harmonic transition-state theory on RPBE//rev-vdW-DF2 run on surface reaction CH3CH(CH3)OH* → CH3C(CH3)OH* + H* on the (110) face of molybdenum with 1.1 preadsorbed C6H5CH3 per nm², 1.75 nm² cell (remark: may be too fast, as any rise to the separated fragments isn't counted) finished: log₁₀ of the forward rate constant k_f (s⁻¹) at 200 °C = 1.5, log₁₀ of the forward rate constant k_f (s⁻¹) at 300 °C = 3.4, log₁₀ of the forward rate constant k_f (s⁻¹) at 400 °C = 4.7
harmonic transition-state theory on r2SCAN+rVV10//rev-vdW-DF2 run on reaction Ru(dmbd)(CO)3* → Ru(CO)3* + dmbd* on Al-terminated RuAl(100) precovered with 22.3 Ru per nm², 1.61 nm² cell, dmbd: 2,3-dimethylbutadiene (remark: the same calculation in rev-vdW-DF2 missed its lab check on clean surfaces' barriers; may include the slab's own magnetism; an adsorbed state may be short-lived; it may split as it lands; the surface itself rearranges; the layer rearranges into a higher form than its reference, and a lower one may exist; the search may have missed a lower arrangement of the layer; no saddle was found on the path; may be too fast, as any rise to the separated fragments isn't counted) finished: log₁₀ of the forward rate constant k_f (s⁻¹) at 200 °C = 11.4, log₁₀ of the forward rate constant k_f (s⁻¹) at 300 °C = 11.8, log₁₀ of the forward rate constant k_f (s⁻¹) at 400 °C = 12.1
harmonic transition-state theory on optB88-vdW//rev-vdW-DF2 run on the reaction Rh(MeCp)(chd)* → Rh(cyclo[CH2CHCHCHCHCH])(MeCp)* + H* on Rh(211) precovered with 7.9 O per nm², 1.78 nm² cell, chd: 1,3-cyclohexadiene (remark: the same calculation in rev-vdW-DF2 missed its lab check on clean surfaces' barriers; the layer rearranges into a higher form than its reference, and a lower one may exist; an adsorbate's ring lies on the surface, and has nearly left its metal; the surface itself rearranges; may be too fast, as any rise to the separated fragments isn't counted) finished: log₁₀ of the forward rate constant k_f (s⁻¹) at 200 °C = 1.3, log₁₀ of the forward rate constant k_f (s⁻¹) at 300 °C = 3.0, log₁₀ of the forward rate constant k_f (s⁻¹) at 400 °C = 4.3
harmonic transition-state theory on optB88-vdW//rev-vdW-DF2 run on reaction Ru(acac)2(CO)2* → Ru(acac)2(CO)* + CO* on Ru(10-15) precovered with 1.2 acac per nm², 1.69 nm² cell, acac: acetylacetonate (remark: the same calculation in rev-vdW-DF2 missed its lab check on clean surfaces' barriers; may be too fast, as any rise to the separated fragments isn't counted) finished: log₁₀ of the forward rate constant k_f (s⁻¹) at 200 °C = 9.2, log₁₀ of the forward rate constant k_f (s⁻¹) at 300 °C = 10.0, log₁₀ of the forward rate constant k_f (s⁻¹) at 400 °C = 10.6
harmonic transition-state theory on r2SCAN+rVV10//rev-vdW-DF2 run on reaction Ir(Cp)* → Ir(cyclo[CCHCHCHCH])* + H* on Ir(100) (remark: the same calculation in rev-vdW-DF2 missed its lab check on barriers) finished: log₁₀ of the forward rate constant k_f (s⁻¹) at 200 °C = 0.2, log₁₀ of the forward rate constant k_f (s⁻¹) at 300 °C = 2.3, log₁₀ of the forward rate constant k_f (s⁻¹) at 400 °C = 3.7
harmonic transition-state theory on optB88-vdW//rev-vdW-DF2 run on reaction CoCp(CO)2* → Co(CO)2* + (Cp)* on Si-terminated CoSi2(111) precovered with 6.1 I per nm², 1.49 nm² cell (remark: the same calculation in rev-vdW-DF2 missed its lab check on clean surfaces' barriers; the layer rearranges into a higher form than its reference, and a lower one may exist; the search may have missed a lower arrangement of the layer; a lower path may have been missed; only an estimate, as no saddle converged; may be too fast, as any rise to the separated fragments isn't counted; DFT didn't follow the whole path) finished: log₁₀ of the forward rate constant k_f (s⁻¹) at 200 °C = -12.9, log₁₀ of the forward rate constant k_f (s⁻¹) at 300 °C = -8.7, log₁₀ of the forward rate constant k_f (s⁻¹) at 400 °C = -5.6, log10 of the reactive sticking probability at 300 °C, assuming no blocking by the layer = -20.1
harmonic transition-state theory on optB88-vdW//rev-vdW-DF2 run on the reaction CHNH2* → CNH2* + H* on Al-terminated D023-ZrAl3(110) (remark: the same calculation in rev-vdW-DF2 missed its lab check on barriers) finished: log₁₀ of the forward rate constant k_f (s⁻¹) at 200 °C = 4.9, log₁₀ of the forward rate constant k_f (s⁻¹) at 300 °C = 6.3, log₁₀ of the forward rate constant k_f (s⁻¹) at 400 °C = 7.4, log10 of the reverse rate constant in s⁻¹ at 300 °C, per site at unit coverages = 6.1
harmonic transition-state theory on r2SCAN+rVV10//rev-vdW-DF2 run on Pt(CH3)(cod)* → Pt(CH3)* + cod* on the Pt(111) surface, cod: 1,5-cyclooctadiene (remark: the same calculation in rev-vdW-DF2 missed its lab check on barriers) finished: log₁₀ of the forward rate constant k_f (s⁻¹) at 200 °C = 8.1, log₁₀ of the forward rate constant k_f (s⁻¹) at 300 °C = 9.0, log₁₀ of the forward rate constant k_f (s⁻¹) at 400 °C = 9.7, log10 of the reverse rate constant in s⁻¹ at 300 °C, per site at unit coverages = 7.1
harmonic transition-state theory on optB88-vdW//rev-vdW-DF2 run on the reaction AlH(CH3)2* → Al(CH3)2* + H* on Al/Ni-terminated NiAl(110) precovered with 2.4 acac per nm², 1.64 nm² cell, acac: acetylacetonate (remark: the same calculation in rev-vdW-DF2 missed its lab check on clean surfaces' barriers; an adsorbed state may be short-lived) finished: log₁₀ of the forward rate constant k_f (s⁻¹) at 200 °C = 12.9, log₁₀ of the forward rate constant k_f (s⁻¹) at 300 °C = 13.0, log₁₀ of the forward rate constant k_f (s⁻¹) at 400 °C = 13.0
harmonic transition-state theory on optB88-vdW//rev-vdW-DF2 run on surface reaction Ti(CH3)Cl3* + H* ⟶ Ti(CH3)Cl2* + HCl* over Al-terminated Al3Ti(110) with 17.1 nm⁻² of preadsorbed H, 1.4 nm² cell (remark: the same calculation in rev-vdW-DF2 missed its lab check on clean surfaces' barriers; the barrier may be too high, as the path starts above the reactants' lowest state; the surface itself rearranges; the layer rearranges into a higher form than its reference, and a lower one may exist; the search may have missed a lower arrangement of the layer; a lower path, on which other bonds change too, may exist; may be too fast, as any rise to the separated fragments isn't counted) finished: log10 of the forward rate constant in s⁻¹ at 200 °C, per site at unit coverages = -13.2, log10 of the forward rate constant in s⁻¹ at 300 °C, per site at unit coverages = -8.8, log10 of the forward rate constant in s⁻¹ at 400 °C, per site at unit coverages = -5.7
harmonic transition-state theory on optB88-vdW//rev-vdW-DF2 run on reaction Ti(N(CH3)2)3(Cp)* → Ti(CH3NCH2)(N(CH3)2)2(Cp)* + H* on Si-terminated C54-TiSi2(111) precovered with 3.3 N(CH3)2 per nm², 1.82 nm² cell (remark: the same calculation in rev-vdW-DF2 missed its lab check on clean surfaces' barriers; the surface itself rearranges; may be too fast, as any rise to the separated fragments isn't counted) finished: log₁₀ of the forward rate constant k_f (s⁻¹) at 200 °C = -1.2, log₁₀ of the forward rate constant k_f (s⁻¹) at 300 °C = 1.2, log₁₀ of the forward rate constant k_f (s⁻¹) at 400 °C = 2.9, log10 of the reactive sticking probability at 300 °C, assuming no blocking by the layer = -9.3
harmonic transition-state theory on rev-vdW-DF2 run on reaction Al(N(CH3)2)(acac)* → Al(acac)* + N(CH3)2* on Al/Cu-terminated θ-CuAl2(101), acac: acetylacetonate (remark: this method missed its lab check on barriers) finished: log₁₀ of the forward rate constant k_f (s⁻¹) at 200 °C = 4.8, log₁₀ of the forward rate constant k_f (s⁻¹) at 300 °C = 6.6, log₁₀ of the forward rate constant k_f (s⁻¹) at 400 °C = 7.9, log10 of the reverse rate constant in s⁻¹ at 300 °C, per site at unit coverages = 11.0